{"formula": "amorphous Si50Sr27Al23 oxide", "xc": "r2SCAN+rVV10", "remark": "a learned potential made the glass", "phonon heat capacity Cv(500 K) in the harmonic approximation [J g⁻¹ K⁻¹]": 0.769, "phonon heat capacity Cv(600 K) in the harmonic approximation [J g⁻¹ K⁻¹]": 0.810}
{"formula": "amorphous Ge13S49Se27Te11", "xc": "r2SCAN+rVV10", "remark": "a learned potential made the glass", "phonon heat capacity Cv(500 K) in the harmonic approximation [J g⁻¹ K⁻¹]": 0.398, "phonon heat capacity Cv(600 K) in the harmonic approximation [J g⁻¹ K⁻¹]": 0.402}
{"formula": "amorphous Zr63Hf32La5 oxide", "xc": "r2SCAN+rVV10", "remark": "a learned potential made the glass", "phonon heat capacity Cv(500 K) in the harmonic approximation [J g⁻¹ K⁻¹]": 0.434, "phonon heat capacity Cv(600 K) in the harmonic approximation [J g⁻¹ K⁻¹]": 0.448}
{"formula": "glassy B₀.₅₆H₀.₄₄ (mass density 1.771 g cm⁻³)", "xc": "r2SCAN+rVV10", "remark": "a learned potential made the glass; the glass is under strong stress", "phonon heat capacity Cv(500 K) in the harmonic approximation [J g⁻¹ K⁻¹]": 2.25, "phonon heat capacity Cv(600 K) in the harmonic approximation [J g⁻¹ K⁻¹]": 2.52}
{"formula": "amorphous B50Si50 oxynitride with 5% N", "xc": "r2SCAN+rVV10", "remark": "a learned potential made the glass", "phonon heat capacity Cv(500 K) in the harmonic approximation [J g⁻¹ K⁻¹]": 1.07, "phonon heat capacity Cv(600 K) in the harmonic approximation [J g⁻¹ K⁻¹]": 1.16}
{"formula": "glassy Hf₀.₇₂Sr₀.₂₈O₁.₇₂", "xc": "r2SCAN+rVV10", "remark": "a learned potential made the glass", "phonon heat capacity Cv(100 K) in the harmonic approximation [J g⁻¹ K⁻¹]": 0.136, "phonon heat capacity Cv(150 K) in the harmonic approximation [J g⁻¹ K⁻¹]": 0.194, "phonon heat capacity Cv(200 K) in the harmonic approximation [J g⁻¹ K⁻¹]": 0.239, "phonon heat capacity Cv(250 K) in the harmonic approximation [J g⁻¹ K⁻¹]": 0.271, "phonon heat capacity Cv(300 K) in the harmonic approximation [J g⁻¹ K⁻¹]": 0.294, "phonon heat capacity Cv(400 K) in the harmonic approximation [J g⁻¹ K⁻¹]": 0.324}
{"formula": "glassy Ta₀.₆₄La₀.₃₆O₂.₁₄", "xc": "r2SCAN+rVV10", "remark": "a learned potential made the glass", "phonon heat capacity Cv(100 K) in the harmonic approximation [J g⁻¹ K⁻¹]": 0.142, "phonon heat capacity Cv(150 K) in the harmonic approximation [J g⁻¹ K⁻¹]": 0.200, "phonon heat capacity Cv(200 K) in the harmonic approximation [J g⁻¹ K⁻¹]": 0.243, "phonon heat capacity Cv(250 K) in the harmonic approximation [J g⁻¹ K⁻¹]": 0.276, "phonon heat capacity Cv(300 K) in the harmonic approximation [J g⁻¹ K⁻¹]": 0.300, "phonon heat capacity Cv(400 K) in the harmonic approximation [J g⁻¹ K⁻¹]": 0.331}
{"formula": "a-Al-Zr-O (cation ratio Al:Zr = 95:5)", "xc": "r2SCAN+rVV10", "remark": "a learned potential made the glass", "phonon heat capacity Cv(500 K) in the harmonic approximation [J g⁻¹ K⁻¹]": 0.962, "phonon heat capacity Cv(600 K) in the harmonic approximation [J g⁻¹ K⁻¹]": 1.01}
{"formula": "amorphous Ga70Si30 oxide", "xc": "r2SCAN+rVV10", "remark": "a learned potential made the glass", "phonon heat capacity Cv(100 K) in the harmonic approximation [J g⁻¹ K⁻¹]": 0.218, "phonon heat capacity Cv(150 K) in the harmonic approximation [J g⁻¹ K⁻¹]": 0.329, "phonon heat capacity Cv(200 K) in the harmonic approximation [J g⁻¹ K⁻¹]": 0.418, "phonon heat capacity Cv(250 K) in the harmonic approximation [J g⁻¹ K⁻¹]": 0.488, "phonon heat capacity Cv(300 K) in the harmonic approximation [J g⁻¹ K⁻¹]": 0.544, "phonon heat capacity Cv(400 K) in the harmonic approximation [J g⁻¹ K⁻¹]": 0.622}
{"formula": "glassy Al₀.₇₁Hf₀.₂₉O₁.₆₄₅", "xc": "r2SCAN+rVV10", "remark": "a learned potential made the glass", "phonon heat capacity Cv(500 K) in the harmonic approximation [J g⁻¹ K⁻¹]": 0.578, "phonon heat capacity Cv(600 K) in the harmonic approximation [J g⁻¹ K⁻¹]": 0.605}
{"formula": "amorphous Ge43Si24Se33", "xc": "r2SCAN+rVV10", "remark": "a learned potential made the glass", "phonon heat capacity Cv(500 K) in the harmonic approximation [J g⁻¹ K⁻¹]": 0.376, "phonon heat capacity Cv(600 K) in the harmonic approximation [J g⁻¹ K⁻¹]": 0.380}
{"formula": "glassy C-B-H (30 at.% B and 10 at.% H, balance C, mass density 1.807 g cm⁻³)", "xc": "r2SCAN+rVV10", "remark": "a learned potential made the glass", "phonon heat capacity Cv(500 K) in the harmonic approximation [J g⁻¹ K⁻¹]": 1.51, "phonon heat capacity Cv(600 K) in the harmonic approximation [J g⁻¹ K⁻¹]": 1.69}
{"formula": "amorphous Zn30Ga29In22Zr19 oxide", "xc": "r2SCAN+rVV10", "remark": "a learned potential made the glass", "phonon heat capacity Cv(500 K) in the harmonic approximation [J g⁻¹ K⁻¹]": 0.521, "phonon heat capacity Cv(600 K) in the harmonic approximation [J g⁻¹ K⁻¹]": 0.537}
{"formula": "glassy Ge₅S₁₃Se₅₆Si₂₆", "xc": "r2SCAN+rVV10", "remark": "a learned potential made the glass", "phonon heat capacity Cv(500 K) in the harmonic approximation [J g⁻¹ K⁻¹]": 0.401, "phonon heat capacity Cv(600 K) in the harmonic approximation [J g⁻¹ K⁻¹]": 0.407}
{"formula": "glassy Si₀.₇₇Ti₀.₂₃O₂", "xc": "r2SCAN+rVV10", "remark": "a learned potential made the glass", "phonon heat capacity Cv(100 K) in the harmonic approximation [J g⁻¹ K⁻¹]": 0.263, "phonon heat capacity Cv(150 K) in the harmonic approximation [J g⁻¹ K⁻¹]": 0.408, "phonon heat capacity Cv(200 K) in the harmonic approximation [J g⁻¹ K⁻¹]": 0.529, "phonon heat capacity Cv(250 K) in the harmonic approximation [J g⁻¹ K⁻¹]": 0.630, "phonon heat capacity Cv(300 K) in the harmonic approximation [J g⁻¹ K⁻¹]": 0.714, "phonon heat capacity Cv(400 K) in the harmonic approximation [J g⁻¹ K⁻¹]": 0.840}
{"formula": "glassy Si₀.₆₈H₀.₃₂ (mass density 1.842 g cm⁻³)", "xc": "r2SCAN+rVV10", "remark": "a learned potential made the glass; the alloy has partly unmixed", "phonon heat capacity Cv(500 K) in the harmonic approximation [J g⁻¹ K⁻¹]": 1.03, "phonon heat capacity Cv(600 K) in the harmonic approximation [J g⁻¹ K⁻¹]": 1.08}
{"formula": "glassy Si₀.₆Ba₀.₄O₁.₆", "xc": "r2SCAN+rVV10", "remark": "a learned potential made the glass", "phonon heat capacity Cv(500 K) in the harmonic approximation [J g⁻¹ K⁻¹]": 0.556, "phonon heat capacity Cv(600 K) in the harmonic approximation [J g⁻¹ K⁻¹]": 0.584}
{"formula": "glassy La₀.₄₉Ti₀.₂₃Zr₀.₁₆Sc₀.₁₂O₁.₆₉₅", "xc": "r2SCAN+rVV10", "remark": "a learned potential made the glass", "phonon heat capacity Cv(100 K) in the harmonic approximation [J g⁻¹ K⁻¹]": 0.186, "phonon heat capacity Cv(150 K) in the harmonic approximation [J g⁻¹ K⁻¹]": 0.277, "phonon heat capacity Cv(200 K) in the harmonic approximation [J g⁻¹ K⁻¹]": 0.343, "phonon heat capacity Cv(250 K) in the harmonic approximation [J g⁻¹ K⁻¹]": 0.390, "phonon heat capacity Cv(300 K) in the harmonic approximation [J g⁻¹ K⁻¹]": 0.423, "phonon heat capacity Cv(400 K) in the harmonic approximation [J g⁻¹ K⁻¹]": 0.463}
{"formula": "glassy N₂₂Ni₆₀Si₉W₉", "xc": "r²SCAN", "remark": "a learned potential made the glass", "phonon heat capacity Cv(500 K) in the harmonic approximation [J g⁻¹ K⁻¹]": 0.406, "phonon heat capacity Cv(600 K) in the harmonic approximation [J g⁻¹ K⁻¹]": 0.414}
{"formula": "amorphous Ge39Si11S50", "xc": "r2SCAN+rVV10", "remark": "a learned potential made the glass", "phonon heat capacity Cv(500 K) in the harmonic approximation [J g⁻¹ K⁻¹]": 0.501, "phonon heat capacity Cv(600 K) in the harmonic approximation [J g⁻¹ K⁻¹]": 0.508}
{"formula": "glassy La₀.₈₈Si₀.₁₂O₁.₅₆", "xc": "r2SCAN+rVV10", "remark": "a learned potential made the glass", "phonon heat capacity Cv(500 K) in the harmonic approximation [J g⁻¹ K⁻¹]": 0.391, "phonon heat capacity Cv(600 K) in the harmonic approximation [J g⁻¹ K⁻¹]": 0.400}
{"formula": "glassy Ti₀.₅₈Nb₀.₁₉Al₀.₁₄La₀.₀₉O₁.₉₈", "xc": "r2SCAN+rVV10", "remark": "a learned potential made the glass", "phonon heat capacity Cv(100 K) in the harmonic approximation [J g⁻¹ K⁻¹]": 0.211, "phonon heat capacity Cv(150 K) in the harmonic approximation [J g⁻¹ K⁻¹]": 0.339, "phonon heat capacity Cv(200 K) in the harmonic approximation [J g⁻¹ K⁻¹]": 0.441, "phonon heat capacity Cv(250 K) in the harmonic approximation [J g⁻¹ K⁻¹]": 0.519, "phonon heat capacity Cv(300 K) in the harmonic approximation [J g⁻¹ K⁻¹]": 0.577, "phonon heat capacity Cv(400 K) in the harmonic approximation [J g⁻¹ K⁻¹]": 0.653}
{"formula": "glassy La₀.₄₇Al₀.₂₈Hf₀.₂₅O₁.₆₂₅", "xc": "r2SCAN+rVV10", "remark": "a learned potential made the glass", "phonon heat capacity Cv(100 K) in the harmonic approximation [J g⁻¹ K⁻¹]": 0.159, "phonon heat capacity Cv(150 K) in the harmonic approximation [J g⁻¹ K⁻¹]": 0.230, "phonon heat capacity Cv(200 K) in the harmonic approximation [J g⁻¹ K⁻¹]": 0.283, "phonon heat capacity Cv(250 K) in the harmonic approximation [J g⁻¹ K⁻¹]": 0.323, "phonon heat capacity Cv(300 K) in the harmonic approximation [J g⁻¹ K⁻¹]": 0.352, "phonon heat capacity Cv(400 K) in the harmonic approximation [J g⁻¹ K⁻¹]": 0.389}
{"formula": "amorphous Hf94Y6 oxide", "xc": "r2SCAN+rVV10", "remark": "a learned potential made the glass", "phonon heat capacity Cv(500 K) in the harmonic approximation [J g⁻¹ K⁻¹]": 0.324, "phonon heat capacity Cv(600 K) in the harmonic approximation [J g⁻¹ K⁻¹]": 0.334}
{"formula": "amorphous Si15Se85", "xc": "r2SCAN+rVV10", "remark": "a learned potential made the glass", "phonon heat capacity Cv(100 K) in the harmonic approximation [J g⁻¹ K⁻¹]": 0.228, "phonon heat capacity Cv(150 K) in the harmonic approximation [J g⁻¹ K⁻¹]": 0.272, "phonon heat capacity Cv(200 K) in the harmonic approximation [J g⁻¹ K⁻¹]": 0.298, "phonon heat capacity Cv(250 K) in the harmonic approximation [J g⁻¹ K⁻¹]": 0.313, "phonon heat capacity Cv(300 K) in the harmonic approximation [J g⁻¹ K⁻¹]": 0.323, "phonon heat capacity Cv(400 K) in the harmonic approximation [J g⁻¹ K⁻¹]": 0.334}
{"formula": "amorphous Si59N36H5 at 2.569 g/cm³", "xc": "r2SCAN+rVV10", "remark": "a learned potential made the glass", "phonon heat capacity Cv(100 K) in the harmonic approximation [J g⁻¹ K⁻¹]": 0.222, "phonon heat capacity Cv(150 K) in the harmonic approximation [J g⁻¹ K⁻¹]": 0.387, "phonon heat capacity Cv(200 K) in the harmonic approximation [J g⁻¹ K⁻¹]": 0.527, "phonon heat capacity Cv(250 K) in the harmonic approximation [J g⁻¹ K⁻¹]": 0.641, "phonon heat capacity Cv(300 K) in the harmonic approximation [J g⁻¹ K⁻¹]": 0.731, "phonon heat capacity Cv(400 K) in the harmonic approximation [J g⁻¹ K⁻¹]": 0.858}
{"formula": "glassy Si₀.₈₇Al₀.₁₃OxNy (N/(N+O) = 0.43)", "xc": "r2SCAN+rVV10", "remark": "a learned potential made the glass", "phonon heat capacity Cv(100 K) in the harmonic approximation [J g⁻¹ K⁻¹]": 0.206, "phonon heat capacity Cv(150 K) in the harmonic approximation [J g⁻¹ K⁻¹]": 0.360, "phonon heat capacity Cv(200 K) in the harmonic approximation [J g⁻¹ K⁻¹]": 0.497, "phonon heat capacity Cv(250 K) in the harmonic approximation [J g⁻¹ K⁻¹]": 0.616, "phonon heat capacity Cv(300 K) in the harmonic approximation [J g⁻¹ K⁻¹]": 0.716, "phonon heat capacity Cv(400 K) in the harmonic approximation [J g⁻¹ K⁻¹]": 0.867}
{"formula": "amorphous Fe59Co21P20", "xc": "r²SCAN", "remark": "a learned potential made the glass", "phonon heat capacity Cv(500 K) in the harmonic approximation [J g⁻¹ K⁻¹]": 0.467, "phonon heat capacity Cv(600 K) in the harmonic approximation [J g⁻¹ K⁻¹]": 0.473}
{"formula": "glassy Ti₀.₅₃Ta₀.₃₆Al₀.₁₁O₂.₁₂₅", "xc": "r2SCAN+rVV10", "remark": "a learned potential made the glass", "phonon heat capacity Cv(100 K) in the harmonic approximation [J g⁻¹ K⁻¹]": 0.171, "phonon heat capacity Cv(150 K) in the harmonic approximation [J g⁻¹ K⁻¹]": 0.265, "phonon heat capacity Cv(200 K) in the harmonic approximation [J g⁻¹ K⁻¹]": 0.340, "phonon heat capacity Cv(250 K) in the harmonic approximation [J g⁻¹ K⁻¹]": 0.398, "phonon heat capacity Cv(300 K) in the harmonic approximation [J g⁻¹ K⁻¹]": 0.441, "phonon heat capacity Cv(400 K) in the harmonic approximation [J g⁻¹ K⁻¹]": 0.499}
{"formula": "glassy Hf₀.₄₈Zr₀.₃₁Al₀.₂₁OxNy (N/(N+O) = 0.07)", "xc": "r2SCAN+rVV10", "remark": "a learned potential made the glass", "phonon heat capacity Cv(500 K) in the harmonic approximation [J g⁻¹ K⁻¹]": 0.420, "phonon heat capacity Cv(600 K) in the harmonic approximation [J g⁻¹ K⁻¹]": 0.435}
{"formula": "melt-quenched amorphous Mo₇₂Ta₁₂Ti₁₆", "xc": "r²SCAN", "remark": "a learned potential made the glass; some cells are partly ordered", "phonon heat capacity Cv(500 K) in the harmonic approximation [J g⁻¹ K⁻¹]": 0.248, "phonon heat capacity Cv(600 K) in the harmonic approximation [J g⁻¹ K⁻¹]": 0.250}
{"formula": "glassy As₂₉Ge₁₅S₄₆Te₁₀", "xc": "r2SCAN+rVV10", "remark": "a learned potential made the glass", "phonon heat capacity Cv(500 K) in the harmonic approximation [J g⁻¹ K⁻¹]": 0.400, "phonon heat capacity Cv(600 K) in the harmonic approximation [J g⁻¹ K⁻¹]": 0.404}